TaFe4Al3 (P4/mmm), (110) surface, 8.3 Å film / PBEsol / magnetic moment: 0.47 μB per atom
Fe2Pt4Ni3 (C2/m) / r²SCAN / magnetic moment: 1.15 μB per atom
Ti4TaFe5(110) surface (P4/mmm), 4.2 Å slab / r²SCAN (remark: doubtful) / magnetic moment: 0.32 μB per atom
Co2Ni3 (I4/mmm), (110) surface, 6.9 Å film / WC / magnetic moment: 1.10 μB per atom
Co(111) surface (Fm-3m), 4.0 Å slab / PBEsol (remark: doubtful) / magnetic moment: 1.69 μB per atom
PtFeO2, (11-20) surface slab, around 8 Å in thickness, indices relative to the ordered structure's axes, outermost Fe exchanged for Co / HSE06 (remark: doubtful: the cells may be in different spin or electronic states, so their differences needn't come from the stated change) / magnetic moment: 0.47 μB per atom
CoPd4Al5(110) surface (P4/mmm), 8.5 Å slab / BLYP / magnetic moment: 0.02 μB per atom
Fe2CoNi3 (Cmmm), (100) surface, 5.2 Å film / r²SCAN / magnetic moment: 1.70 μB per atom
SrCoSeO6(11-20) surface (P312), 9.7 Å slab / PBEsol / magnetic moment: 0.11 μB per atom
Ta2Nb3Fe (Cm) / HSE12s / magnetic moment: 0.21 μB per atom
CoNi2Pd4Sb (P4/mmm) / PBEsol / magnetic moment: 0.45 μB per atom
CrMnRuSb (F-43m), (110) surface, 4.3 Å film / PBEsol+SOC (remark: doubtful: the cells may be in different spin or electronic states, so their differences needn't come from the stated change) / magnetic moment: 1.96 μB per atom